Calculated properties

G0W0 from r2SCAN predicts that tetragonal Sn₄CaTe₅ (space group No. 139) (against: InP) has a theoretical band gap by G0W0 of 0.63 eV.
G0W0 from r2SCAN predicts that tetragonal MgKSb (space group No. 129) has a theoretical band gap by G0W0 of 2.46 eV.
G0W0 from r2SCAN gives Zn4TeSe3 (space group R3m) a theoretical band gap by G0W0 of 1.82 eV.
G0W0 from r2SCAN gives GaAl4Sb5 (space group Imm2) a theoretical band gap by G0W0 of 1.78 eV. Experimentally, Al0.8Ga0.2Sb (alloy, F-43m) has a band gap of 1.49 eV (300 K, cast ingot, p-type 8.6e17 to 2.8e18 cm-3, optical).